DFT results

hydrogen-covered (100) face of Si$_{0.5}$Ge$_{0.5}$ (2×1 phase, one H bound to each dimer atom), band of the antisymmetric deformation of CH3 bonded to N (the higher in wavenumber of 2 such; 3 modes per cell) at the reacting site after the step Si-H* + Hf(NEtMe)4 → Si-Hf(NEtMe)3* + HNEtMe, 1.2 nm² cell / r2SCAN+rVV10 (remark: one random arrangement of the alloy; the product may have lower forms) / harmonic frequency ω of the band's lowest-frequency mode 1495 1/cm / harmonic vibrational frequency of the band's highest mode 1499 1/cm
a-Ga-Zn-O (cation ratio Ga:Zn = 1:1), O atom (of a hydroxyl; neighbours Zn at 1.92 Å (which has 4 O), Zn at 2.11 Å (4 O), Zn at 2.21 Å (4 O); H at 0.976 Å; 0.98 Å from the defect) at interstitial H (charge +1; as a hydroxyl; nearest metals Zn at 2.4 Å, Zn at 2.4 Å, Zn at 2.4 Å, Zn at 2.7 Å and Ga at 2.7 Å) / r²SCAN (remark: not checked against measurements; a learned potential made the glass; without the cell's charged background, about 0.2 eV higher per unit of positive charge; with the core hole its sign may differ) / initial-state oxygen 1s core-electron binding energy minus its mean value in the film without defects 1.06 eV / initial-state ΔBE(O 1s) vs. the same atom without the defect 1.31 eV
amorphous oxide with a metal composition of In:Ga:Zn = 2:1:1, O atom (bonded to 1 In and 2 Ga; 3.51 Å from the defect) at an O vacancy with one H 2.3 Å away (charge -1; as H on metal; the missing O was bonded to 1 In and 2 Ga; the metals nearest to the vacant site are Ga at 1.7 Å, In at 1.7 Å, Ga at 2.2 Å, Zn at 3.2 Å and In at 3.2 Å) / r²SCAN (remark: not checked against measurements; a learned potential made the glass; it may ionize in a larger cell; metals trap two of the electrons, and in HSE06 such forms are almost never as stable as charge +1; without the cell's charged background, about 0.2 eV higher per unit of positive charge; with the core hole its sign may differ) / initial-state oxygen 1s core-electron binding energy minus its mean value in the film without defects 0.16 eV / initial-state ΔBE(O 1s) vs. the same atom without the defect 0.02 eV
cubic C (Fd$\bar{3}$m), substitutional hafnium atom (HfC), charge -1, spin 1/2, about D2d symmetry, nucleus: C with 4 C at 1.53 to 1.55 Å, 4.38 Å from the atom with the most spin, mean of 8 alike / DD-PBE0 on HSE06 geometries / ¹³C isotropic hyperfine parameter a$_{iso}$ 9.89 MHz / anisotropic ¹³C HFC A$_{aniso}$ (A∥ = A$_{iso}$ + 2A_aniso) 0.28 MHz / local spin population from Voronoi analysis 0.003 electrons